DFT results

compound  space group  case  method  remark  result  expt.
VWIr2  P4/mmm  -  optB88-vdW  -  D(E) averaged from about 0.4 eV below to about 0.4 eV above EF 0.812 states/eV per atom  -
Sb₄SSeTe₄  Cm  2D sheet, 1 layer  LAK  doubtful  VBM depth below vacuum 4.83 eV  -
Sn₃Au₆In₂Sr₄Ge₅  Fmm2  -  PET-OMAD-S (machine-learned potential)  -  bulk modulus B 68 GPa  -
SrRa₂Po₃  P-3m1  (10-10)-oriented surface, 8.7 Å film  PET-MAD-S 1.6 (machine-learned potential)  -  specific surface energy 0.56 J m-2  -
tetragonal cesium strontium chloride  -  -  HSE06  -  theoretical min. direct gap 6.565 eV  -
Nb₂Sn₂PtS₁₀  Cm  2D sheet, 2 layers  HISS  -  conduction band minimum below the vacuum level 5.71 eV  -
LaSrGe₄  I-4m2  -  HSE06  -  theoretical bandgap energy 0.00 eV  -
Na2CN2  C2/m  (010) surface, 14.8 Å film  PBEsol  -  conduction band minimum below the vacuum level 1.44 eV  -
CaC₆  R-3m  La_Ca, 1 in 8  SevenNet-0 (machine-learned potential)  -  substitution energy E_sub 0.18 eV  -
AuCa₆Sb₂  -  slab model of the (10-10) surface, about 14 Å thick (on the ordered crystal's own axes), with Ba for the outermost Ca  r²SCAN-L  -  E_vac − EF 1.89 eV  -
Al₅Ru₆P  C2/m  -  PBEsol  -  D(E) averaged from about 0.4 eV below to about 0.4 eV above EF 0.577 states/eV per atom  -
hcp Al  P63/mmc  Ge substituting for Al, 2.08% Ge  r²SCAN+D3(BJ)-ATM  -  D(E) averaged from about 0.4 eV below to about 0.4 eV above EF 0.398 states/eV per atom  -
CuTi₁₀Sb₅  C2  neutral Cu_Ti (6-fold site), 32-atom cell  r2SCAN  -  mean outward NN displacement Δr around the defect -0.024 Å; maximum displacement of a host atom from its unrelaxed position 0.074 Å  -
MnPd2Sn  Fm-3m  (110) surface, 8.9 Å film  r2SCAN  doubtful  electron spin polarization in an energy window around EF -13.64 %  -
AlFeMnW  F-43m  (110)-oriented surface, 8.2 Å film  PBEsol  -  theoretical bandgap energy 0.00 eV  -
Hf2CrIn  P4/mmm  neutral Cr vacancy, 32-atom cell  TASK  -  D(E) averaged from about 0.4 eV below to about 0.4 eV above EF 0.586 states/eV per atom  -
SrMgZnGa2  I-4m2  (100) surface, 8.7 Å film  LDA  -  D(E) averaged from about 0.2 eV below to about 0.2 eV above EF 0.511 states/eV per atom  -
Al₂LaC₂  P-3m1  -  MACE-MPA-0 (machine-learned potential)  without LO-TO splitting  highest optical phonon frequency at Γ 580 cm^-1  -
CuMg₄O₅  I4/mmm  Li_Cu, 1 in 5  PBEsol+DMFT  -  largest persistent d-electron local moment in the paramagnet 0.822 Bohr magnetons; largest instantaneous d-shell magnetic moment 0.992 Bohr magnetons  -
Rh4PtGa5  P4/mmm  -  PBEsol  without LO-TO splitting  highest optical phonon frequency at Γ 241 cm^-1  -
Bi₂Ni  Pa-3  (110)-oriented surface, 9.2 Å film  r²SCAN+rVV10  -  D(E) averaged from about 0.4 eV below to about 0.4 eV above EF 0.556 states/eV per atom  -
Y4PtAl3  Pmm2  Ir substituting for Pt, 1 in 4  vdW-DF3-opt1  -  D(E) averaged from about 0.4 eV below to about 0.4 eV above EF 0.862 states/eV per atom  -
LiCl (lithium chloride)  P6₃/mmc  neutral V_Cl, 48-atom cell  HSE06+SOC  -  theoretical widest band gap in the vicinity of the Fermi level 4.604 eV; theoretical HOMO-LUMO gap 1.564 eV; net spin magnetization integrated over the cell 1 Bohr magnetons; largest local magnetic moment (spin contribution) 0.009 Bohr magnetons  undoped LiCl (NaCl structure, Fm-3m): band gap = 9.4 eV
ZnBeS₂  Pmc2₁  (010)-oriented surface, 18.8 Å film  mTASK  -  theoretical bandgap energy 4.70 eV  -